Calculated properties

We ran v2-sregTM on the (110) MoPt4 surface in I4/mmm (7.7 Å film) and found that its density of states N(E) averaged over approximately EF ± 0.2 eV is 1.067 states/eV per atom.
When HfNb2Ga2 in P4/mbm is calculated with r²SCAN, the density of states N(E) averaged over approximately EF ± 0.2 eV is 0.604 states/eV per atom.